DFT results

Formula  System  Functional  Remark  Result
low-density a-InGaZnO<sub>4</sub> (ρ = 5.53 g/cm³)  O atom (bonded to 2 Ga and 1 Zn; to 1 In, 2 Ga and 1 Zn without the defect; 3.92 Å from the defect) at an O vacancy holding one H (charge -1; as H on metal; the missing O was bonded to 2 In and 1 Zn; nearest metals Zn at 1.7 Å, In at 1.7 Å, In at 2.3 Å, Zn at 3.2 Å and In at 3.3 Å)  r2SCAN  such values missed their lab check; a learned potential made the glass; metals trap two of the electrons, and in HSE06 such forms are almost never as stable as charge +1; the sign means little, as η is near 1  oxygen-17 quadrupolar coupling C_Q 2.63 MHz; quadrupolar asymmetry parameter η<sub>Q</sub> 0.94
non-crystalline In–Ga–Zn oxide with [In]:[Ga]:[Zn] = 4:2:3  O atom (bonded to 1 In, 1 Ga and 2 Zn; 3.16 Å from the defect) at an O vacancy (charge 0; the missing O was bonded to 1 In, 1 Ga and 2 Zn; nearest metals Ga at 1.7 Å, Zn at 1.9 Å, Zn at 2.0 Å, In at 2.9 Å and Ga at 3.2 Å)  HSE06 on r²SCAN geometries  such values missed their lab check; a learned potential made the glass  oxygen-17 quadrupolar coupling C_Q 4.18 MHz
non-crystalline In–Ga–Zn oxide with [In]:[Ga]:[Zn] = 2:2:1  O atom (bonded to 2 Ga and 2 Zn at 1.89 to 2.17 Å), quenched sample no. 6, free of defects  r2SCAN  such values missed their lab check; a learned potential made the glass  oxygen-17 quadrupolar coupling C_Q 4.23 MHz; quadrupolar asymmetry parameter η<sub>Q</sub> 0.89
non-crystalline In–Ga–Zn oxide with [In]:[Ga]:[Zn] = 4:1:1  O atom (bonded to 2 In and 1 Ga; 3.34 Å from the defect) at interstitial H (charge -1; as H on metal; nearest metals In at 1.8 Å, In at 2.5 Å, In at 2.9 Å, Zn at 3.3 Å and Zn at 3.5 Å)  HSE06 on r²SCAN geometries  such values missed their lab check; a learned potential made the glass; usually not the lowest form at this charge; includes a lasting rearrangement of the glass; the sign means little, as η is near 1  oxygen-17 quadrupolar coupling C_Q -2.75 MHz
amorphous In-Ga-Zn oxide (In:Ga:Zn = 1:2:1)  O atom (neighbours Ga at 1.81 Å (which has 4 O), Ga at 1.89 Å (5 O), Zn at 2.07 Å (5 O), Zn at 2.43 Å (5 O); 2.55 Å from the defect) at an O vacancy holding one H (charge -1; as H on metal; the missing O was bonded to 1 In, 2 Ga and 1 Zn; nearest metals Ga at 1.6 Å, In at 1.8 Å, Ga at 2.1 Å, Zn at 2.6 Å and Zn at 3.6 Å)  r2SCAN  such values missed their lab check; a learned potential made the glass; metals trap two of the electrons, and in HSE06 such forms are almost never as stable as charge +1  oxygen-17 quadrupolar coupling C_Q -4.70 MHz; quadrupolar asymmetry parameter η<sub>Q</sub> 0.85
non-crystalline In–Ga–Zn oxide with [In]:[Ga]:[Zn] = 2:1:3  O atom (bonded to 3 In and 1 Zn; 2.66 Å from the defect) at an O vacancy (charge +2; the missing O was bonded to 2 In and 1 Zn; nearest metals Zn at 2.1 Å, In at 2.2 Å, In at 2.3 Å, In at 3.3 Å and Zn at 3.5 Å)  HSE06 on r²SCAN geometries  such values missed their lab check; a learned potential made the glass  oxygen-17 quadrupolar coupling C_Q -2.15 MHz
amorphous In-Ga-Zn oxide (In:Ga:Zn = 1:3:6)  O atom (bonded to 2 Ga and 2 Zn; to 2 Ga and 1 Zn without the defect; 3.69 Å from the defect) at interstitial H (charge -1; as a hydroxyl; nearest metals Zn at 2.4 Å, Zn at 2.5 Å, Zn at 2.6 Å, Ga at 2.6 Å and Zn at 3.0 Å)  LAK on r²SCAN geometries  such values missed their lab check; a learned potential made the glass; metals trap two of the electrons, and in HSE06 such forms are almost never as stable as charge +1; includes a lasting rearrangement of the glass  oxygen-17 quadrupolar coupling C_Q 4.87 MHz
non-crystalline In–Ga–Zn oxide with [In]:[Ga]:[Zn] = 1:3:2  O atom (bonded to 1 In, 1 Ga and 1 Zn; 3.84 Å from the defect) at an O vacancy (charge +2; the missing O was bonded to 1 In, 1 Ga and 1 Zn; nearest metals Zn at 1.7 Å, Ga at 2.0 Å, In at 2.3 Å, Ga at 2.6 Å and Ga at 2.8 Å)  r2SCAN  such values missed their lab check; a learned potential made the glass  oxygen-17 quadrupolar coupling C_Q 5.99 MHz; quadrupolar asymmetry parameter η<sub>Q</sub> 0.34
non-crystalline In–Ga–Zn oxide with [In]:[Ga]:[Zn] = 1:1:4  O atom (bonded to 4 Zn; 3.42 Å from the defect) at an O vacancy (charge +2; the missing O was bonded to 1 In, 1 Ga and 2 Zn; nearest metals Zn at 1.7 Å, Zn at 2.1 Å, Ga at 2.3 Å, In at 2.7 Å and Zn at 3.1 Å)  LAK on r²SCAN geometries  such values missed their lab check; a learned potential made the glass  oxygen-17 quadrupolar coupling C_Q 2.39 MHz
a-In-Zn-O (cation ratio In:Zn = 1:3)  O atom (bonded to 3 In and 1 Zn at 1.98 to 2.40 Å), quenched sample no. 1, free of defects  HSE06 on r²SCAN geometries  such values missed their lab check; a learned potential made the glass  oxygen-17 quadrupolar coupling C_Q -0.97 MHz
non-crystalline In–Ga–Zn oxide with [In]:[Ga]:[Zn] = 2:1:2  O atom (bonded to 3 In and 1 Ga; 3.66 Å from the defect) at an O vacancy holding two H (charge +2; as one H on metal and a hydroxyl; the missing O was bonded to 2 In, 1 Ga and 1 Zn; nearest metals Zn at 1.9 Å, In at 2.2 Å, Ga at 2.4 Å, In at 2.6 Å and Zn at 3.2 Å)  HSE06 on r²SCAN geometries  such values missed their lab check; a learned potential made the glass  oxygen-17 quadrupolar coupling C_Q 2.51 MHz
a-In-Ga-O (cation ratio In:Ga = 2:1)  O atom (bonded to 2 In and 2 Ga; 3.80 Å from the defect) at interstitial H (charge -1; as a hydroxyl; nearest metals Ga at 2.3 Å, In at 2.6 Å, Ga at 2.7 Å, In at 3.0 Å and Ga at 3.5 Å)  HSE06 on r²SCAN geometries  such values missed their lab check; a learned potential made the glass; it may ionize in a larger cell; metals trap two of the electrons, and in HSE06 such forms are almost never as stable as charge +1; includes a lasting rearrangement of the glass  oxygen-17 quadrupolar coupling C_Q -2.13 MHz
amorphous In-Ga oxide (In:Ga = 3:1)  O atom (bonded to 2 In and 2 Ga at 1.91 to 2.42 Å), defect-free, quenched sample 3  HSE06 on r²SCAN geometries  such values missed their lab check; a learned potential made the glass  oxygen-17 quadrupolar coupling C_Q -3.29 MHz
non-crystalline In–Ga–Zn oxide with [In]:[Ga]:[Zn] = 1:1:2  O atom (neighbours Ga at 1.86 Å (which has 4 O), Zn at 1.91 Å (4 O), In at 2.13 Å (3 O); 3.41 Å from the defect) at an O vacancy (charge 0; the missing O was bonded to 1 In, 1 Ga and 2 Zn; nearest metals In at 1.5 Å, Zn at 2.2 Å, Zn at 2.3 Å, Ga at 2.7 Å and Zn at 3.5 Å)  LAK on r²SCAN geometries  such values missed their lab check; a learned potential made the glass  oxygen-17 quadrupolar coupling C_Q 3.79 MHz; quadrupolar asymmetry parameter η<sub>Q</sub> 0.52
non-crystalline In–Ga–Zn oxide with [In]:[Ga]:[Zn] = 2:1:1  O atom (bonded to 2 In, 1 Ga and 1 Zn; to 1 In, 1 Ga and 1 Zn without the defect; 3.18 Å from the defect) at an O vacancy (charge 0; the missing O was bonded to 2 In and 2 Zn; nearest metals Zn at 1.6 Å, Zn at 1.9 Å, In at 2.1 Å, In at 2.5 Å and Ga at 3.4 Å)  r2SCAN  such values missed their lab check; a learned potential made the glass  oxygen-17 quadrupolar coupling C_Q -3.11 MHz; quadrupolar asymmetry parameter η<sub>Q</sub> 0.73
amorphous Ga-Zn oxide (Ga:Zn = 1:5)  O atom (bonded to 4 Zn; 3.57 Å from the defect) (the higher in coupling of 2 such) at an O vacancy (charge 0; the missing O was bonded to 4 Zn; nearest metals Zn at 1.5 Å, Zn at 1.7 Å, Zn at 2.0 Å, Zn at 2.1 Å and Zn at 2.8 Å)  LAK on r²SCAN geometries  such values missed their lab check; a learned potential made the glass  oxygen-17 quadrupolar coupling C_Q 0.70 MHz
a-In-Zn-O (cation ratio In:Zn = 5:1)  O atom (bonded to 3 In and 1 Zn; 3.53 Å from the defect) at interstitial H (charge -1; as a hydroxyl; nearest metals In at 2.5 Å, In at 2.6 Å, In at 2.6 Å, In at 2.7 Å and In at 3.0 Å)  HSE06 on r²SCAN geometries  such values missed their lab check; a learned potential made the glass; it may ionize in a larger cell; metals trap two of the electrons, and in HSE06 such forms are almost never as stable as charge +1; includes a lasting rearrangement of the glass  oxygen-17 quadrupolar coupling C_Q 3.11 MHz
amorphous In-Ga-Zn oxide (In:Ga:Zn = 10:1:1)  O atom (bonded to 3 In; 3.07 Å from the defect) at an O vacancy (charge 0; the missing O was bonded to 2 In and 1 Ga; nearest metals Ga at 1.8 Å, In at 2.1 Å, In at 2.6 Å, In at 3.1 Å and In at 3.2 Å)  HSE06 on r²SCAN geometries  such values missed their lab check; a learned potential made the glass; it may ionize in a larger cell  oxygen-17 quadrupolar coupling C_Q 6.90 MHz
amorphous-phase In<sub>2</sub>O<sub>3</sub>  O atom (bonded to 4 In; 3.17 Å from the defect) at an O vacancy holding two H (charge +2; as one H on metal and a hydroxyl; the missing O was bonded to 4 In; nearest metals In at 2.0 Å, In at 2.3 Å, In at 2.4 Å, In at 3.0 Å and In at 3.7 Å)  r2SCAN  such values missed their lab check; a learned potential made the glass  oxygen-17 quadrupolar coupling C_Q -1.99 MHz; quadrupolar asymmetry parameter η<sub>Q</sub> 0.58
non-crystalline In–Ga–Zn oxide with [In]:[Ga]:[Zn] = 3:1:1  O atom (bonded to 3 In and 1 Ga at 1.98 to 2.45 Å), quenched sample no. 2, free of defects  HSE06 on r²SCAN geometries  such values missed their lab check; a learned potential made the glass  oxygen-17 quadrupolar coupling C_Q -1.65 MHz
amorphous In-Ga-Zn oxide (In:Ga:Zn = 5:1:3)  O atom (bonded to 1 In, 1 Ga and 2 Zn at 1.88 to 2.24 Å), defect-free, quenched sample 1  LAK on r²SCAN geometries  such values missed their lab check; a learned potential made the glass  oxygen-17 quadrupolar coupling C_Q -2.98 MHz
non-crystalline In–Ga–Zn oxide with [In]:[Ga]:[Zn] = 5:1:6  O atom (bonded to 2 In and 1 Zn at 1.94 to 2.08 Å), quenched sample no. 3, free of defects  HSE06 on r²SCAN geometries  such values missed their lab check; a learned potential made the glass; the sign means little, as η is near 1  oxygen-17 quadrupolar coupling C_Q 4.44 MHz
amorphous In-Ga-Zn oxide (In:Ga:Zn = 3:1:2)  O atom (bonded to 1 Ga and 2 Zn; 3.04 Å from the defect) at an O vacancy (charge +2; the missing O was bonded to 3 In and 1 Ga; nearest metals Ga at 2.2 Å, In at 2.3 Å, In at 2.4 Å, In at 2.5 Å and Zn at 3.2 Å)  HSE06 on r²SCAN geometries  such values missed their lab check; a learned potential made the glass  oxygen-17 quadrupolar coupling C_Q 5.20 MHz
non-crystalline In–Ga–Zn oxide with [In]:[Ga]:[Zn] = 3:2:1  O atom (bonded to 2 In and 1 Ga; 2.00 Å from the defect) at interstitial H (charge +1; as a hydroxyl; nearest metals In at 2.6 Å, Ga at 2.6 Å, In at 2.8 Å, In at 3.1 Å and In at 3.1 Å)  HSE06 on r²SCAN geometries  such values missed their lab check; a learned potential made the glass; includes a lasting rearrangement of the glass  oxygen-17 quadrupolar coupling C_Q 4.87 MHz